HSE06 predicts that monoclinic ScPSe4 [P21] has a computed band gap Eg of 2.1 eV.